Relaxed structures from a DFT study of these cases:
- a Si dangling bond (backed by two Si and one O) with B in place of the Si near the interface of HfSiO4 on Si(001)
- a Si dangling bond (backed by two Si and one O) near the interface of HfSiO4 on Si(001)

They can include metastable forms and reference structures, such as a clean host or a free molecule. Learned potentials proposed many of the starting structures, and made any amorphous part.

A periodic cell (BH3Hf19O88Si122), relaxed in r2SCAN:
233
Lattice="10.8885 0 0 0 10.8885 0 -1.2979 0.0441 32.6726" pbc="T T T"
O 9.244 1.432 0.136
O 1.199 3.942 0.067
O 3.585 6.815 0.064
Si 4.821 5.775 0.435
Si 5.624 10.248 0.445
Si 0.246 5.23 0.458
Si 8.101 2.503 0.628
Si 7.429 8.653 0.627
Si 10.351 0.351 0.683
Si 2.275 2.889 0.749
Si 2.548 7.928 0.724
Si 9.32 4.188 1.731
Si 6.476 1.245 1.765
Si 6.444 6.877 1.796
Si 3.84 4.155 1.905
Si 3.837 9.534 1.853
Si 9.188 9.576 1.882
Si 1.037 1.416 2.045
Si 1.099 6.734 2.061
Si 7.881 5.493 3.094
Si 5.186 2.691 3.156
Si 10.553 8.18 3.228
Si 2.46 10.889 3.235
Si 7.852 0.032 3.281
Si 10.574 2.852 3.29
Si 5.118 8.156 3.284
Si 2.5 5.435 3.387
Si 6.555 4.093 4.509
Si 3.798 1.391 4.583
Si 9.218 1.433 4.607
Si 9.183 6.825 4.572
Si 1.074 9.53 4.58
Si 6.493 9.54 4.625
Si 1.072 4.109 4.688
Si 3.815 6.835 4.703
Si 10.604 0.041 5.928
Si 5.137 0.03 5.968
Si 2.433 2.717 5.989
Si 7.872 2.775 5.965
Si 5.207 5.437 5.954
Si 10.568 5.497 5.968
Si 2.417 8.202 6
Si 7.854 8.176 5.974
Si 1.064 1.366 7.349
Si 6.511 1.397 7.312
Si 3.81 4.101 7.311
Si 9.23 4.125 7.346
Si 1.044 6.842 7.335
Si 9.237 9.563 7.292
Si 6.519 6.81 7.361
Si 3.781 9.568 7.358
Si 2.424 0.028 8.732
Si 7.864 0.018 8.662
Si -0.301 2.747 8.699
Si 5.166 2.755 8.677
Si 2.428 5.467 8.659
Si 7.882 5.471 8.735
Si -0.302 8.218 8.676
Si 5.143 8.186 8.713
Si 3.828 1.408 10.046
Si 9.191 1.382 10.043
Si 1.087 4.113 10.044
Si 6.496 4.105 10.08
Si 3.752 6.826 10.058
Si 9.242 6.871 10.058
Si 1.046 9.544 10.072
Si 6.525 9.555 10.074
Si -0.341 0.024 11.392
Si 5.16 0.042 11.428
Si 7.822 2.71 11.444
Si 2.488 2.773 11.398
Si -0.265 5.512 11.381
Si 5.125 5.478 11.422
Si 2.402 8.181 11.442
Si 7.887 8.2 11.46
Si 1.127 1.345 12.645
Si 9.232 4.131 12.665
Si 3.81 4.129 12.841
Si 1.035 6.845 12.839
Si 6.482 6.827 12.79
Si 3.778 9.577 12.759
Si 9.247 9.564 12.842
Si 6.469 1.365 12.895
Si -0.171 2.804 13.875
Si 7.838 5.389 14.087
Si 5.155 8.265 14.138
Si 2.3 10.822 14.104
Si 2.469 5.534 14.188
Si -0.264 8.252 14.236
Si 5.066 2.721 14.287
Si 7.851 10.872 14.253
Si 9.347 1.536 15.207
Si 1.028 4.134 15.393
Si 9.052 6.906 15.399
Si 3.506 1.358 15.518
Si 6.466 4.111 15.622
Si 3.815 6.942 15.556
Si 6.473 9.537 15.702
Si 0.912 9.736 15.671
Si -0.545 5.398 16.544
Si 8.361 3.083 16.635
Si 5.561 5.952 16.745
Si 2.636 8.592 16.783
Si 4.818 10.83 16.82
Si 1.886 2.528 16.887
Si 7.293 7.586 16.885
B 10.109 1.509 17.033
O 9.268 4.324 17.217
O 0.482 1.711 17.491
O 3.803 9.67 17.556
O 0.32 6.195 17.66
O 8.984 1.874 17.88
O 5.342 0.864 18.092
H 5.205 5.602 18.142
O 2.126 8.153 18.299
O 2.43 2.925 18.362
O 7.622 7.561 18.498
Hf 0.613 7.152 19.304
O 3.145 0.635 19.638
Si 4.77 1.006 19.596
O -0.267 0.396 19.827
O 9.939 8.541 19.765
Hf 3.21 9.383 19.814
Hf 8.94 1.667 20.023
Hf 1.545 2.106 19.986
O 9.805 5.873 19.975
O 4.167 7.724 20.146
O 7.531 0.406 20.231
O 5.103 2.439 20.24
O -0.085 3.26 20.185
O 8.344 3.581 20.288
O 4.361 5.043 20.266
O 1.955 6.209 20.328
Hf 8.251 7.292 20.343
O 1.306 9.161 20.359
O 5.224 10.535 20.428
Si -0.186 9.796 20.514
Si 9.699 4.381 20.671
Si 3.518 6.349 20.758
Si 4.264 3.616 21.018
O 2.721 3.176 21.101
O 7.625 9.007 21.241
Si 6.629 10.362 21.4
O 7.061 6.217 21.639
O 1.396 0.947 21.894
O 3.194 9.763 22.042
O 9.353 1.647 22.079
O -0.601 9.889 22.07
O 9.855 4.707 22.259
O 3.614 6.536 22.342
O 9.301 7.362 22.33
O 4.922 3.871 22.511
O 6.936 0.586 22.593
O 5.758 9.254 22.574
Si 2.683 0.285 22.708
O 3.841 1.353 22.928
Si 8.031 1.673 23.108
Si 9.647 6.025 23.195
Hf 7.356 8.018 23.176
Hf -0.152 0.37 23.325
O 7.384 3.128 23.333
Hf 6.557 5.055 23.33
Hf 4.127 8.202 23.283
O 5.75 6.978 23.873
O 2.081 7.987 23.998
O 8.253 5.92 24.058
O 0.068 6.141 24.112
O 1.865 10.879 24.098
Hf 4.571 2.685 24.206
O 8.922 0.993 24.326
O 7.842 9.159 24.643
Si 1.345 6.799 24.841
O 5.722 1.321 24.988
O -0.228 10.008 24.953
O 3.988 9.181 25.139
O 5.633 4.384 25.163
O 2.443 5.649 25.193
O 3.008 3.102 25.337
Hf 1.757 9.403 25.721
Hf 8.868 10.319 25.796
Si 2.526 4.387 26.205
O 0.949 7.652 26.163
Si 5.921 1.096 26.557
Si 4.54 9.253 26.667
O 7.454 0.679 26.913
O -1.045 1.167 26.938
O 1.067 4.277 26.931
O 5.061 10.727 27.034
O 5.67 8.159 27.055
Hf 5.712 4.417 27.214
O 1.207 10.609 27.206
O 5.614 2.486 27.285
O 3.589 4.615 27.439
O 8.984 9.161 27.393
O 3.168 9.085 27.496
O 7.63 4.703 27.733
Si 0.219 0.764 27.809
O 1.143 2.006 28.381
O 5.193 6.142 28.642
Si 5.809 7.647 28.615
Hf 8.417 1.095 28.674
Hf 0.605 4.088 28.778
O 9.574 3.195 28.883
Si 8.483 8.883 28.898
O 3.548 0.835 29.046
Si 8.652 4.59 28.985
O 7.393 7.671 28.993
O -0.918 5.6 29.057
O -0.58 0.294 29.175
O 5.256 3.805 29.534
O 7.85 10.261 29.455
Si 2.321 1.688 29.564
O 1.624 5.71 29.638
O 4.916 8.57 29.573
Hf 3.683 5.043 29.7
Hf 3.355 9.774 29.666
O 7.173 2.068 29.772
O -1.076 8.503 29.813
O 2.417 3.301 29.881
O 1.623 8.77 29.921
O 7.728 4.542 30.327
Si 6.55 3.393 30.424
Hf 0.183 7.012 30.403
O 1.587 0.664 30.596
Hf 0.2 10.099 30.74
O 3.975 5.386 31.588
O 3.85 10.255 31.561
O -0.949 6.1 31.721
H 6.554 8.293 31.93
O 6.11 3.184 31.955
O -1.042 10.799 32.037
O 0.404 8.427 32.055
H 1.679 2.231 32.326

A periodic cell (BH3Hf19O88Si122, charge +1, net moment 1 μB), relaxed in r2SCAN:
233
Lattice="10.8885 0 0 0 10.8885 0 -1.2979 0.0441 32.6726" pbc="T T T"
O 9.248 1.432 0.137
O 1.206 3.938 0.06
O 3.599 6.817 0.072
Si 0.255 5.227 0.444
Si 4.832 5.773 0.427
Si 5.632 10.248 0.437
Si 8.106 2.504 0.623
Si 7.437 8.652 0.61
Si 10.354 0.35 0.679
Si 2.283 2.884 0.736
Si 2.555 7.928 0.716
Si 9.332 4.184 1.72
Si 6.485 1.24 1.755
Si 6.457 6.876 1.782
Si 3.847 9.532 1.845
Si 3.848 4.151 1.891
Si 9.193 9.571 1.869
Si 1.044 1.415 2.036
Si 1.108 6.728 2.05
Si 5.194 2.686 3.139
Si 7.892 5.491 3.076
Si 10.561 8.174 3.21
Si 2.47 10.886 3.22
Si 7.859 0.026 3.268
Si 10.581 2.849 3.279
Si 5.129 8.152 3.27
Si 2.51 5.428 3.373
Si 6.566 4.088 4.483
Si 3.809 1.387 4.563
Si 9.227 1.425 4.588
Si 9.193 6.819 4.552
Si 1.081 9.527 4.557
Si 6.503 9.534 4.607
Si 1.083 4.104 4.672
Si 3.825 6.828 4.683
Si 5.148 0.025 5.949
Si 10.614 0.033 5.912
Si 7.878 2.77 5.944
Si 5.22 5.428 5.932
Si 2.446 2.711 5.971
Si 10.577 5.492 5.951
Si 2.424 8.198 5.975
Si 7.865 8.169 5.955
Si 1.077 1.359 7.324
Si 6.518 1.394 7.288
Si 3.823 4.095 7.286
Si 9.241 4.114 7.318
Si 1.053 6.839 7.308
Si 6.531 6.8 7.332
Si 3.788 9.562 7.326
Si 9.248 9.552 7.271
Si 7.879 0.015 8.637
Si 2.443 5.468 8.632
Si 2.434 0.018 8.71
Si -0.284 2.74 8.677
Si 5.17 2.747 8.662
Si 7.892 5.456 8.711
Si -0.295 8.203 8.664
Si 5.151 8.179 8.68
Si 3.826 1.398 10.025
Si 9.219 1.368 10.011
Si 1.105 4.115 10.009
Si 3.771 6.819 10.027
Si 9.249 6.846 10.036
Si 1.062 9.531 10.044
Si 6.532 9.548 10.023
Si 6.509 4.092 10.05
Si 5.179 0.035 11.395
Si 7.85 2.695 11.407
Si 2.492 2.783 11.381
Si -0.252 5.486 11.374
Si 5.143 5.474 11.398
Si 2.416 8.17 11.422
Si 7.878 8.186 11.415
Si -0.321 10.892 11.38
Si 1.103 1.382 12.622
Si 9.235 4.112 12.65
Si 3.816 9.552 12.72
Si 6.506 1.349 12.838
Si 3.834 4.127 12.81
Si 1.063 6.82 12.813
Si 6.485 6.836 12.76
Si 9.22 9.548 12.788
Si -0.252 2.742 13.941
Si 2.415 0.034 14.028
Si 7.852 5.399 14.046
Si 5.173 2.752 14.217
Si 2.476 5.498 14.182
Si -0.333 8.179 14.171
Si 5.158 8.246 14.152
Si 7.86 10.854 14.22
Si 9.381 1.347 15.338
Si 1.057 4.065 15.367
Si 9.081 6.82 15.432
Si 3.699 1.389 15.467
Si 1.036 9.615 15.452
Si 6.622 4.059 15.569
Si 3.829 6.894 15.556
Si 6.518 9.492 15.688
B 0.124 0.422 16.145
Si -0.488 5.299 16.59
Si 5.608 5.862 16.71
Si 2 2.438 16.802
Si 8.403 2.922 16.795
Si 2.684 8.574 16.835
Si 4.89 10.802 16.834
O 0.883 1.205 16.936
Si 7.312 7.532 16.902
O 9.397 4.169 17.233
O 3.816 9.672 17.506
O 0.328 6.178 17.674
O 5.337 0.826 18.121
O 8.2 2.028 18.107
H 5.236 5.499 18.099
O 2.197 2.838 18.345
O 2.053 8.225 18.298
O 7.617 7.523 18.508
Hf 0.578 7.157 19.329
Si 4.774 1.002 19.626
O 3.141 0.649 19.655
O 9.907 8.566 19.745
O -0.297 0.442 19.78
Hf 3.183 9.425 19.939
Hf 8.842 1.713 19.965
O 9.808 5.88 20.017
Hf 1.509 2.109 20.094
O 4.156 7.743 20.074
O 5.088 2.454 20.233
O -0.123 3.262 20.192
O 7.514 0.378 20.306
O 4.362 5.057 20.252
O 1.962 6.24 20.308
O 8.312 3.629 20.444
Hf 8.236 7.288 20.382
O 1.26 9.194 20.377
Si -0.238 9.842 20.489
O 5.2 10.541 20.485
Si 9.692 4.388 20.742
Si 3.53 6.377 20.729
Si 4.272 3.638 21.025
O 2.721 3.214 21.114
O 7.595 8.985 21.281
Si 6.621 10.363 21.454
O 7.053 6.22 21.667
O 1.385 0.943 21.916
O -0.649 9.923 22.045
O 9.338 1.656 22.106
O 3.169 9.762 22.074
O 9.928 4.733 22.314
O 3.625 6.584 22.308
O 9.3 7.369 22.35
O 4.925 3.885 22.515
O 5.735 9.246 22.618
Si 2.671 0.292 22.749
O 6.914 0.58 22.656
O 3.83 1.361 22.927
Si 8.029 1.67 23.128
Si 9.661 6.047 23.235
Hf 7.348 8.005 23.212
Hf -0.191 0.372 23.334
Hf 4.14 8.185 23.348
O 7.364 3.118 23.382
Hf 6.568 5.036 23.356
O 5.738 6.963 23.914
O 2.09 7.99 24.034
O 8.252 5.93 24.075
O 1.849 10.897 24.128
Hf 4.573 2.685 24.217
O 0.054 6.185 24.181
O 8.912 0.989 24.355
O 7.829 9.153 24.669
Si 1.353 6.811 24.889
O 5.676 1.302 25.021
O -0.24 9.996 24.958
O 5.626 4.38 25.175
O 2.451 5.653 25.208
O 3.981 9.214 25.175
O 3.009 3.104 25.342
Hf 1.752 9.419 25.746
Hf 8.862 10.317 25.813
Si 2.526 4.385 26.214
O 0.974 7.663 26.214
Si 5.912 1.097 26.586
Si 4.539 9.268 26.7
O 7.449 0.682 26.922
O -1.052 1.172 26.949
O 1.064 4.28 26.933
O 5.662 8.164 27.073
O 5.066 10.73 27.095
Hf 5.713 4.423 27.226
O 1.197 10.613 27.233
O 5.625 2.494 27.307
O 8.977 9.161 27.411
O 3.586 4.609 27.452
O 3.165 9.097 27.528
O 7.629 4.718 27.74
Si 0.209 0.775 27.823
O 1.138 2.014 28.39
O 5.187 6.144 28.649
Si 5.803 7.65 28.632
Hf 8.408 1.102 28.684
Hf 0.601 4.094 28.78
O 9.571 3.208 28.889
Si 8.472 8.89 28.913
Si 8.65 4.602 28.99
O 7.385 7.676 29.015
O 3.546 0.845 29.057
O -0.919 5.613 29.059
O -0.59 0.31 29.19
O 5.255 3.81 29.541
O 7.842 10.269 29.469
Si 2.318 1.696 29.572
O 1.623 5.716 29.639
O 4.907 8.568 29.594
Hf 3.679 5.045 29.696
Hf 3.349 9.779 29.662
O 7.174 2.075 29.792
O -1.083 8.512 29.824
O 2.411 3.308 29.893
O 1.617 8.77 29.924
O 7.727 4.554 30.334
Si 6.55 3.404 30.429
Hf 0.182 7.018 30.389
O 1.584 0.666 30.601
Hf 0.2 10.1 30.735
O 3.984 5.385 31.588
O 3.849 10.265 31.564
O -0.947 6.103 31.718
H 6.566 8.29 31.916
O 6.11 3.197 31.964
O -1.036 10.793 32.044
O 0.406 8.427 32.058
H 1.688 2.218 32.321

A periodic cell (BH3Hf19O88Si122, charge +2), relaxed in r2SCAN:
233
Lattice="10.8885 0 0 0 10.8885 0 -1.2979 0.0441 32.6726" pbc="T T T"
O 9.241 1.441 0.139
O 1.199 3.944 0.06
O 3.598 6.827 0.08
Si 0.25 5.237 0.434
Si 4.83 5.781 0.419
Si 5.625 10.254 0.429
Si 8.099 2.515 0.616
Si 7.433 8.66 0.599
Si 10.348 0.359 0.675
Si 2.278 2.89 0.727
Si 2.549 7.937 0.709
Si 6.479 1.247 1.747
Si 9.328 4.194 1.712
Si 6.454 6.885 1.773
Si 3.842 9.539 1.84
Si 3.843 4.158 1.882
Si 9.185 9.579 1.862
Si 1.039 1.425 2.032
Si 1.103 6.735 2.044
Si 5.189 2.692 3.132
Si 7.887 5.5 3.07
Si 2.465 0.005 3.215
Si 10.556 8.182 3.204
Si 7.853 0.034 3.262
Si 10.575 2.859 3.275
Si 5.126 8.159 3.263
Si 2.505 5.434 3.366
Si 6.559 4.096 4.471
Si 9.187 6.828 4.542
Si 1.073 9.536 4.548
Si 3.803 1.396 4.554
Si 9.219 1.434 4.578
Si 6.496 9.543 4.597
Si 1.077 4.113 4.664
Si 3.819 6.836 4.672
Si 5.142 0.033 5.947
Si 10.606 0.04 5.909
Si 7.87 2.779 5.94
Si 5.214 5.435 5.928
Si 10.57 5.501 5.948
Si 2.441 2.719 5.968
Si 2.418 8.206 5.97
Si 7.859 8.178 5.951
Si 1.069 1.369 7.315
Si 6.511 1.403 7.279
Si 3.816 4.104 7.278
Si 9.232 4.124 7.309
Si 1.046 6.849 7.299
Si 6.523 6.81 7.321
Si 3.78 9.572 7.317
Si 9.239 9.56 7.263
Si 7.871 0.024 8.637
Si 2.437 5.477 8.631
Si 2.426 0.027 8.709
Si -0.292 2.749 8.677
Si 5.163 2.755 8.662
Si 7.883 5.465 8.71
Si -0.303 8.211 8.664
Si 5.143 8.188 8.68
Si 3.817 1.407 10.019
Si 9.21 1.378 10.005
Si 1.096 4.126 10.002
Si 6.501 4.103 10.044
Si 3.763 6.83 10.021
Si 9.238 6.856 10.03
Si 1.055 9.54 10.038
Si 6.522 9.558 10.016
Si 5.168 0.045 11.399
Si 7.843 2.704 11.409
Si 2.484 2.794 11.383
Si -0.261 5.494 11.377
Si 5.135 5.484 11.401
Si 2.409 8.18 11.425
Si 7.868 8.195 11.418
Si -0.329 10.9 11.382
Si 1.096 1.391 12.616
Si 9.224 4.123 12.647
Si 3.81 9.559 12.718
Si 6.496 1.36 12.835
Si 3.826 4.138 12.806
Si 1.054 6.83 12.811
Si 6.474 6.848 12.757
Si 9.21 9.557 12.783
Si 2.406 0.044 14.035
Si -0.262 2.748 13.95
Si 7.844 5.408 14.055
Si 5.165 2.765 14.221
Si 2.469 5.509 14.187
Si -0.343 8.189 14.174
Si 5.147 8.253 14.163
Si 7.849 10.861 14.22
Si 9.364 1.355 15.336
Si 1.051 4.075 15.363
Si 9.071 6.832 15.431
Si 1.027 9.623 15.447
Si 3.693 1.403 15.463
Si 6.611 4.071 15.573
Si 3.815 6.902 15.563
Si 6.513 9.501 15.684
B 0.113 0.434 16.144
Si -0.493 5.311 16.604
Si 5.592 5.868 16.72
Si 1.992 2.45 16.816
Si 8.393 2.927 16.809
Si 2.669 8.587 16.848
Si 4.882 10.813 16.838
O 0.873 1.219 16.921
Si 7.303 7.538 16.915
O 9.392 4.174 17.226
O 3.808 9.682 17.477
O 0.322 6.197 17.671
O 5.331 0.828 18.125
O 8.194 2.027 18.11
H 5.219 5.498 18.107
O 2.031 8.247 18.3
O 2.187 2.844 18.352
O 7.609 7.532 18.512
Hf 0.569 7.17 19.343
Si 4.765 1.007 19.633
O 3.132 0.652 19.651
O -0.304 0.446 19.788
O 9.896 8.576 19.75
Hf 8.834 1.713 19.982
O 9.803 5.887 20.014
Hf 3.175 9.439 19.994
Hf 1.501 2.116 20.117
O 4.147 7.752 20.054
O 5.079 2.462 20.231
O -0.126 3.27 20.196
O 4.357 5.064 20.247
O 7.499 0.384 20.311
O 1.959 6.25 20.305
O 8.307 3.636 20.435
Hf 8.227 7.294 20.398
O 1.246 9.189 20.396
Si -0.25 9.848 20.502
O 5.187 10.548 20.496
Si 9.685 4.395 20.743
Si 3.53 6.388 20.722
Si 4.269 3.649 21.028
O 2.718 3.225 21.119
O 7.586 8.992 21.288
Si 6.611 10.367 21.466
O 7.045 6.226 21.669
O 1.38 0.949 21.924
O 9.327 1.664 22.107
O 3.159 9.773 22.092
O -0.662 9.934 22.056
O 9.917 4.739 22.315
O 3.627 6.603 22.299
O 9.296 7.374 22.347
O 4.922 3.895 22.516
O 5.725 9.25 22.624
O 6.905 0.586 22.664
Si 2.664 0.307 22.768
O 3.826 1.372 22.927
Si 8.021 1.676 23.135
Si 9.657 6.054 23.238
Hf 7.344 8.012 23.223
Hf -0.2 0.379 23.349
O 7.36 3.127 23.386
Hf 6.565 5.039 23.365
Hf 4.14 8.184 23.369
O 5.734 6.968 23.926
O 2.087 7.998 24.039
O 8.247 5.945 24.077
O 1.84 10.913 24.143
Hf 4.566 2.696 24.224
O 0.051 6.192 24.18
O 8.907 0.997 24.359
O 7.819 9.166 24.672
Si 1.349 6.817 24.892
O 5.667 1.312 25.024
O -0.248 10.001 24.965
O 5.618 4.388 25.174
O 2.449 5.661 25.208
O 3.971 9.227 25.184
O 3 3.11 25.345
Hf 1.744 9.424 25.758
Hf 8.854 10.324 25.823
Si 2.518 4.393 26.215
O 0.969 7.666 26.219
Si 5.905 1.108 26.589
Si 4.534 9.28 26.707
O 7.441 0.69 26.923
O -1.061 1.178 26.949
O 1.055 4.29 26.93
O 5.657 8.177 27.079
O 5.057 10.743 27.1
Hf 5.706 4.435 27.229
O 1.183 10.61 27.248
O 5.622 2.506 27.309
O 8.965 9.165 27.415
O 3.577 4.616 27.454
O 3.16 9.105 27.534
O 7.62 4.732 27.741
Si 0.199 0.784 27.826
O 1.132 2.023 28.386
O 5.177 6.155 28.649
Si 5.793 7.66 28.638
Hf 8.396 1.115 28.685
Hf 0.593 4.101 28.776
O 9.562 3.221 28.888
Si 8.458 8.9 28.917
Si 8.642 4.615 28.99
O 7.374 7.686 29.026
O 3.54 0.853 29.056
O -0.926 5.626 29.059
O -0.603 0.327 29.195
O 5.248 3.821 29.54
O 7.831 10.282 29.472
Si 2.311 1.704 29.568
O 1.616 5.725 29.637
O 4.894 8.576 29.601
Hf 3.669 5.054 29.689
Hf 3.336 9.786 29.655
O 7.167 2.086 29.8
O -1.094 8.525 29.826
O 2.402 3.316 29.892
O 1.604 8.774 29.922
O 7.721 4.567 30.336
Si 6.543 3.418 30.428
Hf 0.173 7.028 30.375
O 1.578 0.671 30.596
Hf 0.191 10.109 30.728
O 3.98 5.392 31.585
O 3.837 10.275 31.563
O -0.953 6.115 31.716
H 6.566 8.297 31.908
O 6.102 3.214 31.965
O -1.037 10.8 32.049
O 0.4 8.435 32.058
H 1.682 2.221 32.315

A periodic cell (BH3Hf19O88Si122), relaxed in r2SCAN:
233
Lattice="10.8885 0 0 0 10.8885 0 -1.2979 0.0441 32.6726" pbc="T T T"
O 9.244 1.433 0.139
O 1.204 3.941 0.064
O 3.59 6.818 0.068
Si 4.825 5.777 0.436
Si 5.627 10.25 0.446
Si 0.25 5.228 0.455
Si 8.103 2.505 0.632
Si 7.432 8.654 0.622
Si 10.349 0.352 0.686
Si 2.279 2.888 0.746
Si 2.551 7.929 0.725
Si 9.326 4.186 1.73
Si 6.48 1.243 1.765
Si 6.45 6.878 1.792
Si 3.844 4.154 1.901
Si 3.842 9.534 1.852
Si 9.19 9.573 1.879
Si 1.041 1.417 2.042
Si 1.103 6.731 2.059
Si 5.19 2.69 3.149
Si 7.886 5.493 3.087
Si 10.557 8.177 3.221
Si 2.465 10.889 3.229
Si 7.855 0.029 3.277
Si 10.578 2.849 3.287
Si 5.123 8.155 3.28
Si 2.505 5.432 3.383
Si 6.561 4.091 4.497
Si 3.805 1.389 4.575
Si 9.223 1.428 4.601
Si 9.189 6.822 4.564
Si 1.077 9.529 4.57
Si 6.499 9.537 4.619
Si 1.078 4.106 4.682
Si 3.82 6.832 4.696
Si 10.61 0.036 5.92
Si 5.215 5.432 5.942
Si 5.144 0.029 5.958
Si 2.441 2.714 5.979
Si 7.875 2.772 5.953
Si 10.574 5.493 5.959
Si 2.42 8.201 5.986
Si 7.86 8.172 5.964
Si 1.074 1.362 7.337
Si 6.515 1.397 7.301
Si 3.818 4.097 7.299
Si 9.238 4.117 7.332
Si 1.049 6.841 7.321
Si 6.527 6.803 7.346
Si 3.785 9.565 7.341
Si 9.245 9.555 7.283
Si 7.876 0.019 8.643
Si 2.438 5.469 8.638
Si 2.43 0.022 8.718
Si -0.287 2.744 8.684
Si 5.167 2.75 8.668
Si 7.889 5.46 8.717
Si -0.298 8.206 8.669
Si 5.147 8.182 8.688
Si 3.824 1.403 10.037
Si 9.215 1.371 10.023
Si 1.101 4.117 10.023
Si 3.766 6.82 10.039
Si 9.248 6.85 10.047
Si 6.53 9.551 10.036
Si 6.506 4.095 10.062
Si 1.057 9.534 10.056
Si 5.178 0.039 11.396
Si 7.847 2.7 11.41
Si 2.489 2.783 11.385
Si -0.257 5.49 11.376
Si 5.138 5.477 11.4
Si 2.412 8.171 11.424
Si 7.878 8.19 11.418
Si -0.323 10.896 11.382
Si 1.097 1.385 12.635
Si 9.236 4.113 12.661
Si 3.81 9.559 12.726
Si 6.504 1.351 12.847
Si 3.831 4.129 12.819
Si 1.059 6.822 12.822
Si 6.485 6.836 12.767
Si 9.219 9.553 12.799
Si -0.253 2.748 13.934
Si 2.412 0.033 14.023
Si 7.847 5.403 14.04
Si 5.158 8.252 14.144
Si 5.169 2.752 14.218
Si 2.47 5.498 14.182
Si -0.334 8.183 14.173
Si 7.861 10.862 14.225
Si 9.39 1.352 15.349
Si 1.052 4.066 15.379
Si 9.078 6.819 15.437
Si 3.692 1.388 15.475
Si 1.031 9.622 15.463
Si 6.621 4.059 15.57
Si 3.83 6.898 15.551
Si 6.512 9.496 15.694
B 0.123 0.423 16.157
Si -0.497 5.299 16.58
Si 5.61 5.869 16.702
Si 1.997 2.438 16.792
Si 8.399 2.93 16.785
Si 2.687 8.572 16.822
Si 4.887 10.802 16.829
Si 7.308 7.539 16.891
O 0.883 1.202 16.966
O 9.389 4.176 17.246
O 3.813 9.672 17.531
O 0.322 6.172 17.679
O 5.332 0.832 18.12
O 8.19 2.042 18.108
H 5.238 5.514 18.094
O 2.201 2.847 18.342
O 2.065 8.213 18.296
O 7.611 7.526 18.508
Hf 0.577 7.157 19.316
Si 4.77 1.007 19.621
O 3.138 0.654 19.66
O 9.907 8.57 19.742
O -0.303 0.451 19.776
Hf 3.181 9.422 19.887
Hf 8.837 1.726 19.951
O 9.802 5.886 20.021
Hf 1.505 2.114 20.069
O 4.151 7.746 20.097
O 5.084 2.457 20.236
O -0.131 3.266 20.189
O 7.52 0.383 20.305
O 4.351 5.061 20.257
O 1.95 6.244 20.318
Hf 8.234 7.296 20.368
O 1.263 9.213 20.357
O 8.305 3.636 20.455
Si -0.237 9.85 20.477
O 5.202 10.546 20.479
Si 9.688 4.393 20.742
Si 3.518 6.379 20.738
Si 4.261 3.639 21.022
O 2.712 3.212 21.111
O 7.592 8.99 21.277
Si 6.62 10.369 21.445
O 7.05 6.226 21.668
O 1.379 0.949 21.911
O -0.646 9.925 22.036
O 9.338 1.661 22.108
O 3.166 9.763 22.063
O 9.928 4.738 22.316
O 3.615 6.576 22.319
O 9.294 7.375 22.357
O 4.916 3.887 22.514
O 5.734 9.253 22.615
Si 2.666 0.291 22.734
O 6.91 0.584 22.652
O 3.823 1.362 22.929
Si 8.025 1.675 23.124
Si 9.654 6.05 23.236
Hf 7.341 8.01 23.203
Hf -0.195 0.378 23.32
Hf 6.56 5.045 23.345
Hf 4.128 8.196 23.329
O 7.353 3.12 23.382
O 5.732 6.969 23.905
O 2.08 7.993 24.029
O 8.246 5.925 24.076
O 1.845 10.895 24.117
Hf 4.573 2.685 24.211
O 0.044 6.185 24.188
O 8.904 0.991 24.353
O 7.827 9.149 24.671
Si 1.345 6.815 24.888
O 5.675 1.304 25.02
O -0.243 10.002 24.953
O 5.622 4.384 25.177
O 2.443 5.659 25.213
O 3.974 9.211 25.17
O 3.009 3.109 25.339
Hf 1.747 9.425 25.735
Hf 8.86 10.32 25.805
Si 2.525 4.388 26.214
O 0.968 7.67 26.212
Si 5.909 1.097 26.585
Si 4.532 9.266 26.696
O 7.446 0.683 26.923
O 1.065 4.278 26.937
O -1.055 1.177 26.952
O 5.656 8.162 27.07
O 5.063 10.728 27.088
Hf 5.709 4.422 27.223
O 1.201 10.626 27.221
O 5.619 2.493 27.308
O 8.98 9.168 27.41
O 3.585 4.611 27.452
O 3.161 9.098 27.527
O 7.627 4.714 27.741
Si 0.209 0.777 27.823
O 1.134 2.015 28.397
Si 5.802 7.65 28.628
Hf 8.408 1.099 28.683
O 5.188 6.144 28.651
Hf 0.6 4.096 28.785
O 9.57 3.206 28.892
Si 8.475 8.89 28.91
Si 8.648 4.599 28.992
O 7.386 7.676 29.006
O 3.541 0.845 29.061
O -0.921 5.611 29.062
O -0.589 0.303 29.187
O 5.252 3.809 29.546
O 7.841 10.267 29.469
Si 2.314 1.696 29.579
O 1.621 5.717 29.643
O 4.909 8.569 29.592
Hf 3.679 5.046 29.704
Hf 3.35 9.779 29.67
O 7.173 2.075 29.788
O -1.084 8.509 29.825
O 2.41 3.309 29.896
O 1.618 8.774 29.929
O 7.724 4.552 30.335
Si 6.548 3.401 30.433
Hf 0.18 7.018 30.402
O 1.579 0.67 30.609
Hf 0.197 10.102 30.744
O 3.979 5.388 31.592
O 3.849 10.264 31.567
O -0.95 6.102 31.723
H 6.556 8.294 31.925
O 6.109 3.193 31.966
O -1.045 10.797 32.043
O 0.402 8.429 32.062
H 1.686 2.228 32.328
